DFT results

interstitial hydrogen in low-density amorphous InGaZnO$_{4}$ (4.75 g/cm³), 168-atom sample no. 4 | DD-PBE0 + transition-state theory with r2SCAN prefactors (remark: a learned potential made the glass; the activation energy is too high, to judge by measurements) | log10 of the defect diffusion coefficient in cm²/s for charge state +1 at 100 °C -16.5 | log10 of the defect diffusion coefficient in cm²/s for charge state +1 at 200 °C -13.3 | log10 of the defect diffusion coefficient in cm²/s for charge state +1 at 300 °C -11.3 | log10 of the defect diffusion coefficient in cm²/s for charge state +1 at 400 °C -9.9
interstitial H in amorphous In-W-Zn-O with an In:W:Zn atomic ratio of 3:1:2, 155-atom sample no. 6 | HSE06 (relaxed in HSE06) + transition-state theory with r2SCAN prefactors (remark: a learned potential made the glass; the activation energy is too high, to judge by measurements on In-Ga-Zn oxides) | log10 of the defect diffusion coefficient in cm²/s for charge state +1 at 100 °C -17.0 | log10 of the defect diffusion coefficient in cm²/s for charge state +1 at 200 °C -13.7 | log10 of the defect diffusion coefficient in cm²/s for charge state +1 at 300 °C -11.6 | log10 of the defect diffusion coefficient in cm²/s for charge state +1 at 400 °C -10.1
interstitial H in amorphous In-Hf-Zn oxide (In:Hf:Zn = 3:1:2), mean over samples | HSE06 + transition-state theory with r2SCAN prefactors (remark: a learned potential made the glass; the activation energy is too high, to judge by measurements on In-Ga-Zn oxides) | log10 of the effective defect diffusivity in cm²/s at 100 °C, Fermi level at the conduction band minimum, including trapping at charge -1 -18.7 | log10 of the effective defect diffusivity in cm²/s at 200 °C, Fermi level at the conduction band minimum, including trapping at charge -1 -15.0 | log10 of the effective defect diffusivity in cm²/s at 300 °C, Fermi level at the conduction band minimum, including trapping at charge -1 -12.7 | log10 of the effective defect diffusivity in cm²/s at 400 °C, Fermi level at the conduction band minimum, including trapping at charge -1 -11.1
interstitial H in amorphous In-Ga-Zn oxide (In:Ga:Zn = 1:4:1), 174-atom sample no. 5 | HISS + transition-state theory with r2SCAN prefactors (remark: a learned potential made the glass; the activation energy is too high, to judge by measurements) | log10 of the defect diffusion coefficient in cm²/s for charge state +1 at 100 °C -21.3 | log10 of the defect diffusion coefficient in cm²/s for charge state +1 at 200 °C -17.0 | log10 of the defect diffusion coefficient in cm²/s for charge state +1 at 300 °C -14.1 | log10 of the defect diffusion coefficient in cm²/s for charge state +1 at 400 °C -12.1
interstitial H in amorphous In-Ga-Mg oxide (In:Ga:Mg = 1:1:1), 154-atom sample no. 3 | DD-PBE0 + transition-state theory with r2SCAN prefactors (remark: a learned potential made the glass; the activation energy is too high, to judge by measurements on In-Ga-Zn oxides) | log10 of the defect diffusion coefficient in cm²/s for charge state +1 at 100 °C -21.2 | log10 of the defect diffusion coefficient in cm²/s for charge state +1 at 200 °C -16.9 | log10 of the defect diffusion coefficient in cm²/s for charge state +1 at 300 °C -14.2 | log10 of the defect diffusion coefficient in cm²/s for charge state +1 at 400 °C -12.2
oxygen vacancy in 3:1:1 amorphous In-Ga-Zn oxide (In:Ga:Zn cation ratio), 168-atom sample no. 6 | HSE06 (relaxed in HSE06) + transition-state theory with r2SCAN prefactors (remark: a learned potential made the glass; not checked against measurements) | log10 of the effective defect diffusivity in cm²/s at 100 °C, Fermi level at the conduction band minimum, including trapping at charge 0 -22.7 | log10 of the effective defect diffusivity in cm²/s at 200 °C, Fermi level at the conduction band minimum, including trapping at charge 0 -17.8
interstitial H in amorphous In-Al-Zn-O with an In:Al:Zn atomic ratio of 3:1:2, mean over samples | HSE06 (relaxed in HSE06) + transition-state theory with r2SCAN prefactors (remark: a learned potential made the glass; the activation energy is too high, to judge by measurements on In-Ga-Zn oxides) | log10 of the defect diffusion coefficient in cm²/s for charge state +1 at 100 °C -18.6 | log10 of the defect diffusion coefficient in cm²/s for charge state +1 at 200 °C -15.0 | log10 of the defect diffusion coefficient in cm²/s for charge state +1 at 300 °C -12.6 | log10 of the defect diffusion coefficient in cm²/s for charge state +1 at 400 °C -11.0
interstitial H in amorphous In-Mg oxide (In:Mg = 5:1), 145-atom sample no. 4 | DD-PBE0 + transition-state theory with r2SCAN prefactors (remark: a learned potential made the glass; the activation energy is too high, to judge by measurements on In-Ga-Zn oxides) | log10 of the defect diffusion coefficient in cm²/s for charge state +1 at 100 °C -14.1 | log10 of the defect diffusion coefficient in cm²/s for charge state +1 at 200 °C -11.5 | log10 of the defect diffusion coefficient in cm²/s for charge state +1 at 300 °C -9.7 | log10 of the defect diffusion coefficient in cm²/s for charge state +1 at 400 °C -8.5